Simulation summary

We ran optB88-vdW//rev-vdW-DF2 on SiCl2OH(ads) → SiCl2(ads) + OH(ads) on Mo/Si-terminated t-MoSi2(110) (remark: not checked against measurements) and found that its reaction energy with each species adsorbed separately is 0.43 eV. When Si-site Ti next to a H interstitial defect in 4H-SiC (4H polytype, charge +1, on the Si site with 4 C at 1.88 to 1.89 Å, atom: Si with 4 C at 1.84 to 1.98 Å and 1 Ti at 2.57 Å, 2.6 Å from the defect) is calculated with HSE06 ΔSCF on r²SCAN geometries (remark: such values missed their lab check; the frozen core may make Si's shifts 10 to 20% too large), the silicon 2p core-electron binding energy minus its value at the same site in the defect-free lattice is 0.63 eV and the Si 2p core-level shift with respect to the site-averaged pristine bulk value is 0.64 eV. When gaseous SeMe(NHtBu) (name: (tert-butylamido)(methyl)selenium) is calculated with binary-encounter-Bethe (BEB) theory on Hartree-Fock orbitals with an ωB97M-V threshold (remark: not checked against measurements), the total ionisation cross section σ_ion for 10 eV electrons is 0.548 Å², the total ionisation cross section σ_ion for 12 eV electrons is 1.34 Å², the total ionisation cross section σ_ion for 15 eV electrons is 3.06 Å², the total ionisation cross section σ_ion for 20 eV electrons is 7.39 Å², the total ionisation cross section σ_ion for 30 eV electrons is 13.7 Å² and the total ionisation cross section σ_ion for 50 eV electrons is 18.9 Å². When AlH(CH3)2* → Al(CH3)2* + H* on Al/Ir-terminated IrAl(110) with 7.8 preadsorbed CH3 per nm² (1.02 nm² cell) is calculated with RPBE//rev-vdW-DF2 (remark: an adsorbed state may be short-lived; the surface itself rearranges; the layer rearranges into a higher form than its reference, and a lower one may exist), the E_a of the reverse step, with the products adsorbed apart as the reference is 1.48 eV. When a Ga atom (bonded to 3 N at 1.93 to 1.99 Å and 1 O at 1.96 Å; bonded to the added O; 0.8 Å into the GaN from the interface at the Ga face (0001) of GaN) at a Ga dangling bond (backed by three N) with added O (charge -1; 0.2 Å into the GaN from the interface at the Ga face (0001) of GaN) in a stack of SiO2 on the polar faces of GaN is calculated with r²SCAN ΔSCF on HSE06 geometries (remark: atoms' shifts narrowly missed their lab check; one small model of the interface), the Ga 2p binding energy minus its average over interior sites of the GaN without the defect is -0.35 eV. We ran RPBE//rev-vdW-DF2 on Al(CH3)2Cl on NiAl(110) with mixed Al/Ni termination and an iPr-amd precoverage of 1.2 per nm² (1.64 nm² cell, iPr-amd: N,N'-diisopropylacetamidinate) (remark: the same calculation in rev-vdW-DF2 missed its lab check on clean surfaces) and found that its adsorption energy E_ads (negative = bound) is 0.98 eV. When Al(Me-amd) adsorbed on Al/Cu-terminated θ-CuAl2(101) (Me-amd: N,N'-dimethylacetamidinate) is calculated with rev-vdW-DF2, the d(Al_ads–Cu_surf), shortest is 2.52 Å, the shortest adsorbate-surface Al-Al bond length is 2.73 Å, the d(N_ads–Al_surf), shortest is 1.96 Å, the d_Al–N of the adsorbed species is 1.92 Å, the longest carbon-nitrogen bond length in the adsorbate is 1.47 Å and the C–C bond length in the adsorbate is 1.50 Å. We ran ωB97M-V//ωB97X-D3(BJ) on the gas-phase DEA channel CoCl2(thf) + e⁻ → CoCl2⁻ + THF (thf: tetrahydrofuran) (remark: not checked against measurements) and found that its 0 K thermochemical threshold energy is -1.53 eV. When Mg_2 cluster on Ru(0001) fully covered with H occupying the fcc hollow sites (lowest flat-lying form) is calculated with r²SCAN+rVV10, the shortest intracluster Mg–Mg distance is 2.88 Å, the d_min(H_surf) is 2.03 Å, the sum of the Hirshfeld spin moments of the cluster atoms is 0.4 μ_B and the adhesion energy relative to the free cluster frozen in its supported geometry (positive = bound) is 3.51 eV. We ran PBEsol on HSE06 geometries on O-site F next to Hf-site Ti in monoclinic HfO2 (charge 0, spin 1/2, on the O site with 3 Hf at a mean 2.08 Å, about C1 symmetry, nucleus: Ti with 6 O at 2.00 to 2.32 Å and 1 F at 2.21 Å, part of the defect and with the most spin) and found that its atomic spin population (Voronoi partitioning) is 0.850 electrons. We ran rev-vdW-DF2//r²SCAN+rVV10 on the reaction O-H* + O-GaEt2* → (O)2GaEt* + C2H6 (later ligand exchange; following O-H* + GaEt3 → O-GaEt2* + C2H6; the grafted Ga is bonded to two O of the surface) on a-InGaZnO4 surface, OH coverage 6.9 nm⁻² (1.16 nm² cell) (remark: r2SCAN+rVV10 missed its lab check on barriers; a higher saddle may lie on the way; a lower path may exist; one patch of a glass that a learned potential made) and found that its activation barrier is 1.58 eV and its reverse reaction barrier relative to the adsorbed product state is 0.70 eV. We ran DFT-r2SCAN on Ti at an Al site of the [1-10] Σ9 (221) symmetric tilt grain boundary in RuAl with the CsCl structure (most stable site, one solute atom per 0.80 nm²) and found that its minimum Ti-Ru distance from the solute is 2.51 Å, its minimum Ti-Al distance from the solute is 2.93 Å, its net Bader charge of the Ti solute is 1.49 e, its on-site moment of the Ti solute by Hirshfeld population analysis is 0.00 μ_B and its site volume of the Ti solute from Voronoi tessellation is 16.3 Å3. We ran optB86b-vdW on r²SCAN geometries on N-site Mn in TaN (#189) (remark: not checked against measurements; may not be converged with the cell's size) and found that its defect formation energy of dissolved Mn, chemical potentials set by bulk Mn and N2 is 6.78 eV. When the aqueous conversion of [RuO2(C4H4O6)(H2O)] (trigonal bipyramidal, triplet, ligand bound by 1 alcohol O and 1 carboxyl O, protonated at alcohol O and carboxyl O) to [RuO(C4H4O6)(OH)2] (square pyramidal, singlet, ligand bound by 2 alcohol O, protonated at carboxyl O ×2) (balanced by liquid water; ligand, in any protonation state: L-tartrate) is calculated with r²SCAN-D4/SMD//B3LYP-D4 with no outer waters (remark: not checked against measurements), the ΔG° at 25 °C is -19.9 kJ mol⁻¹. We ran DFT-r2SCAN on Al-site Re in CuAu-ordered Ga0.5Al0.5As (#115) (an ordered alloy) and found that its Q_Bader(Re), q = +2 is 0.57 e, its Q_Bader(Re), q = +1 is 0.50 e, its Q_Bader(Re), q = 0 is 0.41 e and its Q_Bader(Re), q = -1 is 0.32 e. When Mg-site Ni in rock salt MgO (charge 0, spin 1, about Oh symmetry, nucleus: Mg with 6 O at 2.10 Å, 4.21 Å from the atom with the most spin, mean of 6 alike) is calculated with DFT-HSE06, the e²qQ/h for ²⁵Mg is 0.43 MHz, the atomic spin population (Voronoi partitioning) is 0.004 electrons, the s contribution to the site's PAW-sphere spin magnetisation is 0.001 electrons and the p-orbital spin population in the atom's PAW sphere is 0.001 electrons.